DFT results

Calculations on a surface O atom (bonded to 2 Al; accepting an H bond from O; 2.5 Å below the surface's top heavy atom) of amorphous Al2O3 with 7.2 OH per nm² with r2SCAN+rVV10 (remark: one small patch, and a learned potential made the glass; the surface is metastable, as it has a lower form) yield a shortest O–Al bond of 1.73 Å, a longest O–Al bond length of 1.74 Å and a H···A hydrogen-bond length (accepted from O) of 1.47 Å.